Formula	Symmetry	System	Method	Remark	Result
4H-SiC	P63mc	Be on Si's site next to Mg on Si's site, 4H polytype, charge 0, spin 1, on the hexagonal site of Si and the hexagonal site of Si, about C1 symmetry, nucleus: C with 3 Si at 1.85 to 1.86 Å and 1 Mg at 2.16 Å, 3.39 Å from the atom with the most spin	HSE06	may be spin-contaminated	A_iso(¹³C) 22.2 MHz; ¹³C anisotropic hyperfine parameter b (A∥ = a + 2b) 17.3 MHz; site spin magnetisation (Voronoi-cell integration) 0.372 electrons; l = 0 projected spin population in the atom's PAW sphere 0.013 electrons; local p-channel spin population (PAW-sphere projection) 0.205 electrons
cubic C	Fd3̄m	substitutional silicon impurity neighboring a single vacancy, charge -1, spin 1/2, about C2h symmetry, nucleus: C with 4 C at 1.54 to 1.56 Å, 1.54 Å from the atom with the most spin, mean of 4 alike	PBEsol on HSE06 geometries	-	A_iso(¹³C) -4.23 MHz; ¹³C anisotropic hyperfine parameter b (A∥ = a + 2b) 0.59 MHz; site spin magnetisation (Voronoi-cell integration) 0.001 electrons
baddeleyite-type HfO₂	-	substitutional carbon on the oxygen site neighboring substitutional niobium on the hafnium site, charge +2, spin 1/2, on the O site with 3 Hf at a mean 2.08 Å, about C1 symmetry, nucleus: C with 1 O at 1.40 Å, 1 Nb at 2.02 Å and 1 Hf at 2.30 Å, part of the defect and with the most spin	HSE06	-	A_iso(¹³C) 81.2 MHz; ¹³C anisotropic hyperfine parameter b (A∥ = a + 2b) 58.0 MHz; site spin magnetisation (Voronoi-cell integration) 0.644 electrons; l = 0 projected spin population in the atom's PAW sphere 0.022 electrons; local p-channel spin population (PAW-sphere projection) 0.321 electrons